Relaxed structures from a DFT study of these cases:
- a Si dangling bond (backed by three O) with added F near the interface of SiO2 on Si(111)
- a Si dangling bond (backed by three O) near the interface of SiO2 on Si(111)

They can include metastable forms and reference structures, such as a clean host or a free molecule. Learned potentials proposed many of the starting structures, and made any amorphous part.

A periodic cell (FH6O85Si182, charge -1), relaxed in r2SCAN:
274
Lattice="11.5491 0 0 0 13.3358 0 -0.2515 0.7446 30.4363" pbc="T T T"
Si 9.562 3.601 0.353
Si 7.54 0.149 0.651
Si 11.441 0.256 0.716
Si 1.95 3.422 0.722
Si 0.018 6.88 0.721
Si 3.746 6.92 0.739
Si 9.578 10.25 0.671
Si 1.846 10.261 0.733
Si 5.587 10.309 0.707
Si 3.775 0.374 0.79
Si 5.669 3.577 0.792
Si 7.61 6.831 0.832
Si 7.667 2.445 1.288
Si 7.581 9.146 1.341
Si 11.433 2.501 1.391
Si 9.601 5.748 1.42
Si 1.887 5.694 1.467
Si 3.737 9.13 1.539
Si 11.48 9.117 1.483
Si 1.846 12.501 1.458
Si 9.514 12.464 1.46
Si 5.652 5.793 1.567
Si 5.636 12.486 1.555
Si 3.817 2.49 1.746
Si 7.644 2.457 3.707
Si 7.607 9.143 3.744
Si 11.461 2.482 3.776
Si 1.863 5.756 3.834
Si 9.576 5.777 3.787
Si 11.466 9.126 3.833
Si 1.844 12.48 3.825
Si 9.53 12.468 3.816
Si 5.676 5.802 3.899
Si 3.762 9.135 3.879
Si 5.667 12.475 3.893
Si 3.785 2.472 4.034
Si 1.81 1.355 4.646
Si 9.541 1.363 4.581
Si 7.636 4.671 4.569
Si 11.474 4.677 4.626
Si 1.835 7.996 4.611
Si 5.704 8.039 4.627
Si 9.524 8.013 4.574
Si 7.61 11.345 4.604
Si 11.459 11.36 4.602
Si 5.747 1.362 4.654
Si 3.768 4.705 4.72
Si 3.743 11.361 4.662
Si 7.634 4.691 6.938
Si 1.823 1.351 7.005
Si 5.726 1.357 7.002
Si 9.543 1.361 6.95
Si 3.772 4.702 7.047
Si 11.476 4.69 6.979
Si 1.843 8.014 6.966
Si 5.706 8.039 6.985
Si 9.536 8.023 6.953
Si 7.623 11.349 6.967
Si 3.757 11.363 7.014
Si 11.461 11.361 6.963
Si 9.544 3.582 7.747
Si 7.637 0.232 7.766
Si 11.444 0.238 7.78
Si 3.773 0.259 7.782
Si 1.837 3.578 7.786
Si 5.72 3.587 7.763
Si 3.774 6.931 7.778
Si 7.619 6.91 7.765
Si 11.465 6.917 7.756
Si 1.822 10.236 7.759
Si 9.544 10.243 7.765
Si 5.696 10.258 7.779
Si 1.845 3.586 10.135
Si 5.727 3.591 10.11
Si 9.547 3.592 10.099
Si -0.067 6.925 10.119
Si 3.777 6.926 10.125
Si 7.62 6.923 10.137
Si 1.823 10.236 10.113
Si 5.702 10.262 10.135
Si 9.55 10.255 10.134
Si 7.629 13.573 10.119
Si 11.444 13.576 10.141
Si 3.774 0.262 10.151
Si 3.794 2.51 10.899
Si 7.641 2.459 10.893
Si 11.453 2.476 10.896
Si 1.858 5.808 10.919
Si 5.687 5.801 10.921
Si 9.559 5.817 10.89
Si 3.761 9.15 10.887
Si 7.627 9.154 10.927
Si 1.831 12.456 10.887
Si 5.704 12.48 10.937
Si 11.455 9.132 10.953
Si 9.521 12.469 10.966
Si -0.087 2.483 13.242
Si 3.811 2.541 13.249
Si 7.658 2.459 13.242
Si 9.579 5.827 13.239
Si 3.759 9.152 13.227
Si 1.824 12.444 13.235
Si 1.875 5.811 13.283
Si 5.683 5.795 13.284
Si -0.103 9.129 13.331
Si 7.635 9.165 13.292
Si 5.706 12.486 13.306
Si 9.497 12.484 13.343
Si 1.879 1.369 13.862
Si 7.66 4.694 13.946
Si 5.711 1.403 14.036
Si -0.058 4.701 14.041
Si 5.689 8.044 13.969
Si 3.764 11.36 14.028
Si 9.565 1.385 14.131
Si 1.864 8.031 14.062
Si 9.508 8.008 14.139
Si 11.422 11.37 14.079
Si 3.764 4.727 14.207
Si 7.585 11.354 14.208
Si 1.918 1.35 16.149
Si 7.69 4.666 16.26
Si 5.688 8.051 16.288
Si 5.707 1.421 16.381
Si -0.021 4.722 16.392
Si 1.882 8.041 16.415
Si 3.737 11.354 16.373
Si 11.364 11.368 16.438
Si 9.596 1.418 16.528
Si 9.476 7.949 16.532
Si 7.545 11.342 16.638
Si 3.766 4.741 16.665
Si 3.791 13.59 17.049
Si 1.764 10.283 17.089
Si 0.054 13.627 17.089
Si 1.804 3.454 17.183
Si 5.801 3.651 17.181
Si 7.45 6.799 17.169
Si -0.04 6.941 17.19
Si 7.598 13.659 17.199
Si 9.612 3.692 17.258
Si 3.848 7.066 17.342
Si 5.548 10.169 17.296
Si 9.485 10.159 17.329
H 3.742 13.617 18.53
O 0.511 0.457 18.674
O 6.926 6.482 18.725
O 1.661 10.322 18.719
O 7.407 0.566 18.821
O 1.503 2.992 18.756
O 6.163 3.884 18.784
O 9.728 3.937 18.894
O 4.123 7.475 18.943
O 5.222 9.881 18.909
O 9.549 9.91 18.973
Si 0.156 6.866 19.525
Si 1.165 1.633 19.584
Si 6.572 5.189 19.671
H 1.2 5.889 19.911
Si 4.518 8.765 19.889
O 10.236 6.318 20.045
O 7.992 11.681 20.021
O 0.579 8.335 20.131
Si 9.53 4.852 20.234
Si 1.596 9.611 20.159
Si 8.008 13.285 20.176
O 2.507 1.08 20.292
O 9.5 0.501 20.4
Si 8.894 10.388 20.377
O 7.935 4.923 20.496
O 3.117 9.231 20.552
O 5.306 5.412 20.662
O 0.1 1.928 20.751
O 7.967 9.273 21.081
O 5.509 8.552 21.17
O 1.093 10.741 21.184
O 10.035 10.768 21.431
O 7.144 13.707 21.434
Si 10.595 0.951 21.497
O 4.743 1.375 21.549
O 10.19 4.2 21.529
Si 3.147 1.449 21.724
Si -0.138 11.338 22.029
O 11.346 12.951 22.007
Si 6.693 9.217 22.088
O 2.702 2.947 22.157
Si 5.176 5.551 22.275
Si 6.007 0.885 22.418
O 1.34 6.791 22.629
O 6.325 10.705 22.618
O 9.972 1.861 22.688
O 6.607 6.173 22.668
O 3.901 6.461 22.73
Si 10.425 3.421 22.922
O 2.629 13.757 22.871
O 5.117 4.134 23.043
H 0.545 7.145 23.035
O 6.62 2.056 23.322
O 0.424 3.426 23.294
O 5.541 13.035 23.384
O 7.049 8.464 23.492
O 0.02 10.814 23.53
Si 1.989 3.378 23.557
Si 2.541 6.331 23.625
Si 6.04 11.613 23.93
Si 6.987 6.934 24.033
Si 6.011 3.313 24.115
O 9.717 4.213 24.108
O 2.476 4.795 24.091
Si 2.255 0.69 24.438
O 2.352 2.279 24.685
O 7.221 4.132 24.746
O 8.38 6.402 24.661
O 0.736 13.585 24.7
O 4.828 11.041 24.824
O 2.304 10.853 24.941
O 7.33 11.813 24.897
H 9.848 13.082 24.913
O 2.388 7.136 25.029
Si 0.721 10.553 24.95
Si 8.632 4.827 25.121
O 5.74 6.632 25.053
O 5.036 2.863 25.321
O 0.584 8.989 25.274
O 3.295 13.227 25.379
Si 3.539 11.642 25.599
Si 11.099 13.03 25.663
O 0 11.5 26.03
Si 1.472 7.924 26.102
F 9.176 2.544 26.252
Si 7.56 12.025 26.495
Si 5.714 6.264 26.64
O 8.994 4.817 26.694
Si 5.101 3.233 26.897
O 8.944 11.285 26.899
O 7.619 13.574 26.924
O 5.794 4.698 27.016
O 0.343 7.124 26.965
O 11.003 13.842 27.031
O 7.007 7.06 27.148
O 2.473 8.598 27.187
O 3.747 11.421 27.19
O 4.345 6.777 27.303
O 6.36 11.322 27.297
O 3.643 3.286 27.571
O 5.918 2.088 27.661
Si 9.357 3.508 27.682
O 10.636 9.372 27.796
O 1.595 1.721 27.929
O 10.938 3.067 27.865
Si 3.768 8.091 28.02
O 4.918 9.219 27.99
Si 5.02 10.832 28.009
Si 7.27 1.319 28.083
Si -0.01 1.6 28.072
O 9.455 7.083 28.12
Si 10.903 7.779 28.079
Si 9.31 10.264 28.093
Si 7.951 7.63 28.29
O 8.054 9.247 28.263
O 8.359 2.423 28.455
Si 2.709 2.601 28.685
O 9.351 4.484 29.182
O 11.167 0.976 29.521
O 0.034 7.617 29.531
O 3.379 7.732 29.536
O 9.475 11.099 29.465
O 5.026 11.31 29.543
O 7.046 13.865 29.491
O 3.543 1.558 29.627
O 2.015 3.787 29.572
O 7.231 7.223 29.665
H 1.621 10.965 29.677
H 5.201 4.368 29.754

A periodic cell (FH6O85Si182, charge -1), relaxed in HSE06:
274
Lattice="11.5491 0 0 0 13.3358 0 -0.2515 0.7446 30.4363" pbc="T T T"
Si 7.576 0.233 0.494
Si 9.579 3.668 0.578
Si 9.604 10.296 0.648
Si 11.446 0.304 0.699
Si 0.009 6.893 0.744
Si 3.725 6.92 0.743
Si 1.855 10.301 0.725
Si 5.628 10.364 0.654
Si 3.771 0.407 0.774
Si 1.951 3.463 0.763
Si 5.684 3.619 0.82
Si 7.621 6.848 0.868
Si 7.664 2.471 1.334
Si 7.605 9.18 1.314
Si 9.506 12.519 1.411
Si 11.461 2.519 1.474
Si 1.875 5.723 1.516
Si 9.607 5.822 1.548
Si 11.494 9.147 1.467
Si 3.767 9.166 1.473
Si 1.847 12.54 1.452
Si 5.684 12.554 1.47
Si 5.647 5.83 1.586
Si 3.83 2.516 1.749
Si 7.65 2.484 3.737
Si 7.62 9.172 3.724
Si 11.472 2.502 3.838
Si 3.779 9.162 3.829
Si 11.476 9.151 3.822
Si 1.847 12.508 3.816
Si 5.687 12.513 3.825
Si 9.537 12.501 3.778
Si 1.863 5.785 3.87
Si 5.68 5.834 3.914
Si 9.582 5.817 3.883
Si 3.794 2.498 4.037
Si 9.544 1.378 4.598
Si 7.632 4.697 4.596
Si 1.853 8.033 4.601
Si 5.714 8.075 4.616
Si 9.532 8.063 4.596
Si 3.765 11.391 4.616
Si 7.617 11.38 4.574
Si 11.46 11.388 4.583
Si 1.828 1.373 4.665
Si 5.752 1.379 4.652
Si 3.775 4.729 4.729
Si 11.485 4.701 4.671
Si 7.627 11.374 6.943
Si 11.464 11.383 6.946
Si 1.834 1.369 7.017
Si 5.729 1.372 6.999
Si 9.546 1.377 6.961
Si 7.633 4.711 6.954
Si 11.483 4.71 7.011
Si 1.854 8.042 6.956
Si 5.712 8.066 6.974
Si 9.542 8.057 6.965
Si 3.769 11.384 6.978
Si 3.778 4.722 7.053
Si 1.832 10.264 7.738
Si 7.638 0.248 7.766
Si 3.781 0.271 7.777
Si 11.451 0.254 7.778
Si 1.848 3.596 7.797
Si 5.721 3.601 7.765
Si 9.545 3.599 7.754
Si 7.622 6.935 7.761
Si 11.474 6.947 7.755
Si 3.781 6.955 7.771
Si 5.702 10.284 7.764
Si 9.547 10.276 7.76
Si 7.63 0.249 10.117
Si 3.778 0.271 10.144
Si 11.448 0.252 10.137
Si 1.851 3.599 10.139
Si 5.729 3.601 10.107
Si 9.548 3.607 10.101
Si -0.063 6.945 10.114
Si 3.781 6.942 10.118
Si 7.622 6.939 10.129
Si 1.826 10.253 10.094
Si 5.704 10.278 10.122
Si 9.552 10.276 10.127
Si 3.799 2.518 10.893
Si 7.643 2.47 10.889
Si 11.456 2.488 10.887
Si 1.86 5.825 10.913
Si 5.691 5.813 10.911
Si 9.561 5.834 10.885
Si -0.091 9.151 10.942
Si 3.762 9.166 10.874
Si 7.631 9.169 10.912
Si 1.836 12.467 10.879
Si 5.705 12.491 10.933
Si 9.525 12.485 10.961
Si -0.087 2.491 13.228
Si 3.815 2.545 13.238
Si 7.658 2.467 13.236
Si 9.579 5.838 13.234
Si 3.756 9.161 13.214
Si 1.827 12.45 13.225
Si 1.872 5.821 13.274
Si 5.685 5.8 13.271
Si -0.104 9.139 13.32
Si 7.636 9.171 13.274
Si 5.701 12.493 13.298
Si 9.5 12.492 13.334
Si 1.881 1.376 13.842
Si 7.661 4.7 13.941
Si 5.689 8.05 13.943
Si 5.713 1.408 14.029
Si -0.06 4.706 14.03
Si 3.762 11.364 14.026
Si 9.567 1.393 14.117
Si 1.86 8.04 14.053
Si 9.506 8.019 14.137
Si 11.426 11.377 14.068
Si 3.763 4.733 14.184
Si 7.583 11.358 14.182
Si 1.923 1.351 16.124
Si 7.691 4.663 16.257
Si 5.682 8.047 16.258
Si 5.711 1.419 16.373
Si -0.028 4.716 16.38
Si 1.869 8.04 16.406
Si 3.729 11.349 16.372
Si 11.366 11.369 16.426
Si 9.598 1.415 16.507
Si 9.466 7.954 16.535
Si 3.763 4.74 16.629
Si 7.536 11.336 16.599
Si 3.791 13.59 17.03
Si 1.756 10.278 17.099
Si 0.061 13.63 17.062
Si 1.807 3.452 17.159
Si 5.792 3.653 17.164
Si 7.434 6.796 17.158
Si -0.05 6.93 17.181
Si 7.605 13.644 17.171
Si 9.61 3.682 17.258
Si 3.843 7.059 17.307
Si 5.547 10.157 17.274
Si 9.476 10.177 17.311
H 3.734 13.627 18.509
O 0.53 0.465 18.639
O 1.521 2.99 18.733
O 6.89 6.481 18.704
O 1.645 10.305 18.729
O 7.434 0.519 18.793
O 6.126 3.895 18.767
O 9.728 3.906 18.896
O 4.128 7.454 18.905
O 5.243 9.849 18.884
O 9.527 9.993 18.956
Si 0.18 6.815 19.513
Si 1.183 1.631 19.556
Si 6.546 5.191 19.658
H 1.24 5.844 19.863
Si 4.544 8.729 19.859
O 10.284 6.249 20.07
O 0.613 8.282 20.108
O 7.958 11.692 20.138
Si 9.518 4.815 20.238
Si 1.617 9.564 20.156
Si 8.016 13.3 20.178
O 2.518 1.08 20.272
Si 8.89 10.399 20.388
O 9.532 13.796 20.36
O 7.925 4.935 20.451
O 3.147 9.201 20.522
O 0.11 1.909 20.721
O 5.304 5.389 20.681
O 7.987 9.238 21.039
O 5.541 8.485 21.128
O 1.11 10.646 21.227
O 7.181 0.537 21.393
O 10.052 10.722 21.437
Si 10.631 0.896 21.452
O 4.732 1.375 21.555
O 10.078 4.146 21.574
Si 3.138 1.449 21.713
O -0.155 12.899 21.939
Si -0.121 11.289 22.033
O 2.664 2.939 22.136
Si 6.728 9.135 22.056
Si 5.172 5.502 22.299
Si 6.007 0.887 22.407
O 1.37 6.817 22.59
O 6.315 10.591 22.616
O 10.009 1.766 22.669
O 6.617 6.083 22.697
O 3.921 6.442 22.764
Si 10.389 3.334 22.927
O 2.619 13.757 22.857
H 0.583 7.2 22.976
O 5.062 4.087 23.058
O 0.388 3.441 23.27
O 5.595 12.948 23.267
O 6.536 2.01 23.408
O 7.155 8.367 23.431
Si 1.954 3.379 23.532
Si 2.534 6.335 23.614
O 0.009 10.832 23.559
Si 6.045 11.546 23.89
Si 7.042 6.865 24.034
O 2.422 4.801 24.066
Si 5.937 3.285 24.169
O 9.651 3.968 24.195
Si 2.242 0.689 24.42
O 2.318 2.28 24.656
O 7.137 4.184 24.7
O 8.431 6.309 24.687
O 0.725 13.583 24.685
O 4.789 11.042 24.762
O 7.321 11.723 24.87
H 9.831 13.084 24.926
O 2.346 7.144 25.011
Si 0.701 10.566 24.984
O 2.283 10.846 24.977
Si 8.583 4.719 25.124
O 5.798 6.672 25.072
O 0.546 9.003 25.308
O 4.973 2.918 25.4
O 3.28 13.223 25.358
Si 3.539 11.642 25.583
Si 11.091 13.052 25.661
Si 1.436 7.915 26.1
O -0.003 11.536 26.061
F 7.686 2.076 26.22
Si 7.523 11.832 26.488
O 8.957 4.566 26.687
Si 5.71 6.309 26.653
O 8.934 11.111 26.855
Si 5.098 3.291 26.975
O 5.815 4.755 27.046
O 0.328 7.081 26.957
O 10.976 13.948 26.984
O 7.495 13.283 27.091
O 6.96 7.14 27.212
O 2.414 8.569 27.212
O 6.355 10.954 27.161
O 3.785 11.418 27.167
O 4.312 6.806 27.258
O 3.633 3.42 27.64
O 10.907 3.157 27.748
Si 7.348 1.451 27.767
O 5.861 2.17 27.81
O 10.662 9.321 27.846
O 1.573 1.849 27.864
Si -0.019 1.694 28.029
Si 9.406 3.713 28.003
O 9.436 7.028 27.998
Si 5.019 10.775 28.003
Si 10.887 7.722 28.074
Si 3.681 8.037 28.064
Si 9.345 10.225 28.13
O 4.775 9.197 28.194
Si 7.969 7.607 28.34
O 8.515 2.451 28.393
O 8.122 9.207 28.458
Si 2.675 2.687 28.693
O 7.161 0.734 29.359
O 9.42 4.607 29.376
O 9.541 11.139 29.445
O 11.189 1.132 29.502
O -0.056 7.509 29.55
O 3.281 7.567 29.547
O 5.15 11.39 29.481
O 3.449 1.602 29.625
O 1.947 3.836 29.604
O 7.337 7.116 29.727
H 1.605 11.024 29.67
H 5.236 4.407 29.783
